We ran r²SCAN on CdAsP (Pna21) and found that its theoretical direct gap E_g^dir is 1.51 eV.
When the (331) surface of Heusler Ru2MnGa (Fm-3m) is calculated with r²SCAN, the surface energy per unit area is 2.7 J/m^2.